Simulation summary

crystal	space group	method	calculated band gap [eV]
trigonal MgZn₂P₂	P-3m1	HSE	1.26